- ordered Ga₀.₈Al₀.₂As₀.₂Sb₀.₈ (Cm, No. 8): TM (remark: doubtful: it includes the strain energy of another functional's geometry) heat of formation -0.11 eV per atom
- AcClO (P4/nmm, No. 129), neutral O-site vacancy (V_{O}), pure-element reservoirs, 24-atom supercell: MACE-MPA-0 (machine-learned potential) formation energy 6.85 eV
- CuGaY₄Zn₂ (R3̄m, No. 166), Mg atom occupying a Zn lattice site (Mg_{Zn}), 1 out of 8: PBEsol substitution energy 0.62 eV
- Ga5ScN6 (C2/m): PBEsol V/N 9.7 Å³ per atom
- CaS₅Sn₂ (Pmmn, No. 59), two-dimensional structure, thickness 1 layer: PET-OMat-S+D3(BJ) (machine-learned potential) heat of formation -0.81 eV per atom
- GaMoTa₂Zn (Pmc2₁, No. 26): PET-OMAD-S (machine-learned potential) heat of formation -0.10 eV per atom
- Au₈Hf₂Zn (Immm, No. 71): HSE06 computed band-gap energy 0.00 eV
- FPRaZn (P4/nmm, No. 129): HSE06 V/N 21.7 Å³ per atom
- Mg₃Sc₁₂Zr (P4/mmm, No. 123), Cd atom occupying a Sc lattice site (Cd_{Sc}) (site 2 of 5), 1 out of 24: r2SCAN density of electronic states g(E) within roughly 0.4 eV on either side of the Fermi level 1.479 states/eV per atom
- As₂Ca₃P (P6̄2m, No. 189), Li atom occupying a Ca lattice site (Li_{Ca}) (site 2 of 2), 1 out of 18: HSE06 (remark: doubtful: it includes the strain energy of another functional's geometry) substitution energy 2.14 eV
- Hg2Zn2S3Se (Pm): revPBE0 computed widest band gap in the vicinity of the Fermi level 2.120 eV, computed energy separation between the highest filled and lowest empty states 2.120 eV
- Co₂SnZr₂ (Cmmm, No. 65), (100) slab, thickness t = 5.8 Å: r2SCAN specific surface energy 1.94 J m-2
- Fe₅RuSi₃Ti₃ (Imm2, No. 44): PBEsol polycrystalline shear modulus in the Voigt-Reuss-Hill approximation 151.3 GPa, VRH Young's modulus 378.3 GPa, Poisson's ratio (Voigt–Reuss–Hill average) 0.250, polycrystalline P-wave velocity 7.874 km s⁻¹, transverse wave speed c_T in a polycrystalline solid 4.548 km s⁻¹, Θ_D (elastic) 665.9 K
- Al₈C₃N₄ (R3̄m, No. 166), Cl atom occupying a C lattice site (Cl_{C}) (4-fold site), 1 out of 12: PET-OMat-S (machine-learned potential) substitution energy -0.14 eV
- GaNi₂Ti₂ (P4/mbm, No. 127): r2SCAN a-axis length 6.705 Å, cell length c 3.036 Å
- Al₃Ge₂Sc₂ (C2/m, No. 12), (100) slab, thickness t = 14.4 Å: HSE06 density of electronic states g(E) within roughly 0.2 eV on either side of the Fermi level 0.313 states/eV per atom
- ordered Cd₂Sn₂.₅Ge₀.₅O₈ (P1̄, No. 2): LDA computed widest band gap in the vicinity of the Fermi level 0.970 eV, computed energy separation between the highest filled and lowest empty states 0.970 eV
- ordered Pb₂CdSe₂.₅Te₀.₅ (P3̄m1, No. 164), (101̄0) slab, thickness t = 11.0 Å: HSE06 electron affinity χ 4.16 eV
- S₄Se₂TiZr₂ (Cm, No. 8), two-dimensional structure, 2L: r2SCAN-L electron affinity χ 5.38 eV
- In2SeS (P3m1), Te substituting for Se (site 2 of 3), 1 in 9: r2SCAN+D3(BJ) a-axis length 3.964 Å, cell length c 24.97 Å, average distance from the dopant site to its 3 nearest neighbors 2.791 Å, ΔV/V (per-atom volumes) 1.349 %
- ordered CdS₀.₂Se₀.₂Te₀.₆ (R3m, No. 160): PET-OMat-S (machine-learned potential) heat of formation -0.50 eV per atom
- Pt₂SrZn₃ (P6/mmm, No. 191): r2SCAN+D3(BJ) density of electronic states g(E) within roughly 0.4 eV on either side of the Fermi level 0.342 states/eV per atom
- CoRuSi₂Sr₂ (P4̄m2, No. 115), neutral Sr-site vacancy (V_{Sr}), pure-element reservoirs, 24-atom supercell: OFR2 (remark: doubtful: it includes the strain energy of another functional's geometry) formation energy 2.37 eV
- cubic perovskite BaO₃Sn, W atom occupying a Ba lattice site (W_{Ba}), 1 out of 7: r2SCAN (remark: doubtful: the moment doesn't fit the electron count, so bands are partly filled on this k-mesh) cell spin magnetic moment 3.021 μ_B, largest on-site spin moment 1.560 μ_B
- Cu₃InO₂ (Pccm, No. 49), neutral Cu on the In site (Cu_{In}), pure-element reservoirs, 24-atom supercell: MACE-MPA-0 (machine-learned potential) formation energy 0.92 eV
- AlCr₅ (P4/mmm, No. 123), (110) slab, thickness t = 6.1 Å: PBEsol (remark: doubtful) specific surface energy 3.05 J m-2
- Ti2Nb (I4/mmm), (001) surface, 13.1 Å film: HSE06 density of electronic states g(E) within roughly 0.2 eV on either side of the Fermi level 1.446 states/eV per atom
- ordered EuRhAl₄Si₀.₅Ge₁.₅ (I4mm, No. 107): MACE-MPA-0 (machine-learned potential) heat of formation -0.58 eV per atom
- ordered SnSe₀.₇₅S₁.₂₅, two-dimensional structure: PBEsol (remark: doubtful) E_vac − E_VBM 6.21 eV
- OsRuSiTi (F4̄3m, No. 216), Nb atom occupying a Ti lattice site (Nb_{Ti}), dopant: Nb, 25%: PBEsol computed energy separation between the highest filled and lowest empty states 0.000 eV
- Ca₂GaZn₇ (P4̄m2, No. 115), Au atom occupying a Zn lattice site (Au_{Zn}) (site 2 of 5), dopant: Au, 7.14%: r2SCAN density of electronic states g(E) within roughly 0.4 eV on either side of the Fermi level 0.391 states/eV per atom
- MnRh₃Ti₄ (P4/mmm, No. 123), (110) slab, thickness t = 10.5 Å: mBEEF computed band-gap energy 0.00 eV